## trigonal MgScZr (P3m1)
revTPSS results
mean atomic volume: 23 Å3/atom

## rhombohedral MgCd3Te3Se (R3m)
r2SCAN meta-GGA results
formation energy: -0.7 eV per atom

## tetragonal Ta2Ti2Ru (I4/mmm)
MACE-MPA-0 (machine-learned potential) results
formation energy: -0.2 eV per atom

## trigonal SnPt2Se6 (P-3m1)
HSE06+D3(BJ) results
mean atomic volume: 21 Å3/atom